Formula & Symmetry & Case & Method & Remark & Phonon frequency at 50% thermal conductivity accumulation [THz] & Phonon mean free path Λ corresponding to a normalized cumulative thermal conductivity of 50% [nm] \\
\hline
diamond-cubic Ge & Fd-3m & Er on Ge's site, charge +1, Er relaxed off the site, no free-carrier scattering, 1e20 defects/cm³, 300 K, relaxation-time approximation & r2SCAN + T-matrix and Boltzmann transport & this method missed its lab check on dopants that give free carriers; rough, as its electronic state depends on the k-points; sensitive to a small gap between the defect's levels; its structure depends on the supercell's size & 0.85 & 570 \\
wurtzite ZnO & P63mc, #186 & lead-on-zinc substitution (Pb_Zn), neutral defects, 1 × 10²⁰ cm⁻³, 300 K, RTA & HSE06 (partly with r2SCAN force constants) + T-matrix and Boltzmann transport & the same calculation in r2SCAN missed its lab check & 2.8 & 38 \\
cubic ZnSe & - & antimony-on-zinc substitution (Sb_Zn), q = +1, defect density 1×10²⁰ cm⁻³, RTA at 300 K, without phonon-carrier scattering & PBEsol (partly with r2SCAN force constants) + T-matrix and Boltzmann transport & the same calculation in r2SCAN missed its lab check on dopants that give free carriers; the defect's scattering is probably a little low; from a small supercell, whose images affect the defect strongly & 1.7 & 59 \\
zinc indium gallium oxide ZnInGaO4 & R3m, #160 & strontium-on-zinc substitution (Sr_Zn), ordered structure, neutral defects at 1 × 10²⁰ cm⁻³, 300 K, RTA & HSE06 (partly with r2SCAN force constants) + T-matrix and Boltzmann transport & the same calculation in r2SCAN missed its lab check; the real, disordered material conducts heat much less well & 1.5 & 110 \\
zinc-blende AlSb & - & germanium-on-aluminum substitution (Ge_Al), charge state -1, off-site Ge (interstitial–vacancy-like), free-carrier scattering neglected, defect concentration 1×10²⁰ cm⁻³, 300 K, RTA & r2SCAN + T-matrix and Boltzmann transport & this method missed its lab check on dopants that give free carriers; the defect's scattering is probably a little low & 0.91 & 500 \\
β-Si3N4 & - & sodium at an interstitial site (Na_i), q = +1, defect density 1×10²⁰ cm⁻³, RTA at 300 K, without phonon-carrier scattering & HSE06 (partly with r2SCAN force constants) + T-matrix and Boltzmann transport & the same calculation in r2SCAN missed its lab check on dopants that give free carriers; the defect's scattering is probably a little low; this method makes the pure crystal's conductivity far too high; rough, as an atom is too loosely held to be harmonic & 4.5 & 240 \\
wurtzite GaN & P63mc, #186 & boron-on-nitrogen substitution (B_N), charge state -1, 1 unpaired electron, free-carrier scattering neglected, defect concentration 1 × 10²⁰ cm⁻³, T = 300 K, RTA & HSE06 (partly with r2SCAN force constants) + T-matrix and Boltzmann transport & the same calculation in r2SCAN missed its lab check on dopants that give free carriers; the defect's scattering is probably a little low; leaves out scattering by the defect's spin or reorientation; the change in the bonds probably reaches beyond the atoms calculated; from a small supercell, whose images affect the defect strongly & 2.7 & 130 \\
cubic BN & - & tungsten at an interstitial site (W_i), neutral defects, 1 × 10²⁰ cm⁻³, 300 K, RTA & PBEsol (partly with r2SCAN force constants) + T-matrix and Boltzmann transport & the same calculation in r2SCAN missed its lab check; from a small supercell, whose images affect the defect strongly & 12 & 32 \\
3C-SiC & - & copper-on-carbon substitution (Cu_C), neutral defect with 3 unpaired electrons, concentration 1 × 10²⁰ cm⁻³, T = 300 K, RTA & r2SCAN + T-matrix and Boltzmann transport & this method missed its lab check; leaves out scattering by the defect's spin or reorientation; may not be converged in the phonon mesh & 2.0 & 2500 \\
zinc-blende GaAs & F-43m, #216 & chromium at an interstitial site (Cr_i), RTA at 300 K, q = +1, S = 5/2, n_def = 1×10²⁰ cm⁻³, without phonon–carrier scattering & PBEsol (partly with r2SCAN force constants) + T-matrix and Boltzmann transport & the same calculation in r2SCAN missed its lab check on dopants that give free carriers; the defect's scattering is probably a little low; leaves out scattering by the defect's spin or reorientation & 1.2 & 230 \\
alpha-Al2O3 & R-3c & interstitial Mn, charge +3, 2 unpaired electrons, no free-carrier scattering, 1e20 defects/cm³, 300 K, relaxation-time approximation & PBEsol (partly with r2SCAN force constants) + T-matrix and Boltzmann transport & the same calculation in r2SCAN missed its lab check on dopants that give free carriers; the defect's scattering is probably a little low; leaves out scattering by the defect's spin or reorientation & 3.8 & 64 \\
zinc-blende InP & - & chlorine-on-phosphorus substitution (Cl_P), 1×10²⁰ cm⁻³ neutral defects, chlorine relaxed off-site into a vacancy–interstitial-like configuration, at 300 K in the relaxation time approximation & HSE06 (partly with r2SCAN force constants) + T-matrix and Boltzmann transport & the same calculation in r2SCAN missed its lab check; rough, as an atom is too loosely held to be harmonic & 0.74 & 430 \\